* LaCuZnSb2 (P3m1): HSE magnetic moment 0.0 Bohr magnetons per atom
* Ti3Mo4C7 (R-3m): r2SCAN with the coupling to phonons electronic specific heat coefficient γ calculated with r2SCAN 6.19 mJ/(mol K²)
* Ga2TaNb3O12 (Cmmm): r²SCAN ΔE_f -2.7 eV per atom
* Bi1 Fe2 La1 O6 (R3): r2SCAN+U magnetic moment 0.0 Bohr magnetons per atom
* SnTa2MoS6 (P6322): GGA-PBEsol ε(0) 25
* Cu1 Sb1 Se1 Te1 (Cmc2_1): HSE magnetic moment 0.0 Bohr magnetons per atom
* Pd5BH4 (I4/m): r²SCAN mass per unit volume 9.76 g cm⁻³, energy relative to competing phases 69 meV/atom, cohesive energy per atom 3.68 eV per atom, total DOS at the Fermi energy 0.20 per eV per atom
* Cs2 Hg1 Sn1 Te4 (I-42m): r2SCAN+rVV10 mass per unit volume 5.86 g cm⁻³, energy relative to competing phases -23 meV/atom, cohesive energy per atom 2.70 eV per atom
* Mo1 W5 (Cmmm): r2SCAN+rVV10 energy relative to competing phases 2 meV/atom, cohesive energy per atom 8.00 eV per atom, total DOS at the Fermi energy 0.42 per eV per atom
* Sn4P3 (tetratin triphosphide) (R-3m), start: r²SCAN: G0W0 from r2SCAN G0W0 quasiparticle lifetime of electrons 2 eV above the Fermi level 13.9 fs, G0W0 electron inelastic mean free path at 2 eV 15.5 nm, quasihole lifetime at 2 eV from one-shot GW 12.3 fs, inelastic mean free path (IMFP) of 2 eV holes from G₀W₀ 9.2 nm, G0W0 electron inelastic mean free path at 5 eV 2.7 nm
* O5 Sc2 Ti1 (Cmc2_1): r²SCAN mass per unit volume 3.63 g cm⁻³, energy relative to competing phases -6 meV/atom, cohesive energy per atom 7.02 eV per atom
* ordered BeGe0.5Si0.5N2 (P2_1): r²SCAN mass per unit volume 4.14 g cm⁻³, energy relative to competing phases 6 meV/atom, cohesive energy per atom 5.49 eV per atom
* AlAsO3 (aluminium arsenite) (R-3): HSE theoretical minimum direct band gap 5.86 eV, theoretical band-gap energy (incl. SOC) 5.24 eV
* Al1 Ba1 Ga3 N6 Th1(110) slab (P1): r²SCAN E_surf 1.2 J/m^2
* Fe3Ga2Te3 (P-3m1): r²SCAN elastic shear modulus 15 GPa, Young's modulus 39 GPa
* La1 O1 P1 Zn1 (P4/nmm): r2SCAN+rVV10 mass per unit volume 5.84 g cm⁻³, energy relative to competing phases -114 meV/atom, cohesive energy per atom 5.18 eV per atom
* Ge2 Hg2 O7 (Fd-3m): r2SCAN+rVV10 max. atomic moment 0.34 μ_B, magnetisation μ_0M 0.19 T, abs((N_↑ − N_↓)/(N_↑ + N_↓)) at E_F 100 %, min(E_non-FM) − E_FM 19 meV per magnetic atom
* Ba1 In4 Te7 (Pmn2_1): r2SCAN+rVV10 elastic shear modulus 5 GPa, Young's modulus 14 GPa
* (SF3)(BF4) (trifluorosulfonium tetrafluoroborate) (P2_13), element: S: BSE on r2SCAN energy of the first S K-edge peak below the conduction band minimum (BSE) 8.2 eV, X-ray linear dichroism (XLD) at the sulfur K edge 0.00 Mb
* ordered Hg0.25Cd0.5Zn0.25Se (P-42m): r2SCAN+rVV10 elastic shear modulus 17 GPa, Young's modulus 45 GPa
* Ru1 Te1 Ti1 (F-43m), temperature: 300, bands: hse06, carriers: holes, doping: 19: perturbation theory (r2SCAN) ε_∞ (AMSET input) 17.2
* Au1 Ca1 Sb1 Sr1 (P4/nmm), temperature: 300, bands: hse06, carriers: holes, doping: 19: strained cells' levels (r2SCAN, without spin-orbit coupling) hole deformation potential Ξ_h 1.7 eV
* B8 Ba4 Br3 Ga2 Na1 O18 (P4_2nm): r2SCAN, for one domain at 0 K abs(d_33) 2.8 pC/N
* Mg2ZnIn2GaAs3Se3 (Pmm2): r²SCAN ΔE_f -0.8 eV per atom